DFT results

CsCl-type PdLi by r²SCAN → density of electronic states g(E) within roughly 0.2 eV on either side of the Fermi level 0.303 states/eV per atom, ⟨vF⟩ 8.408 10⁵ m/s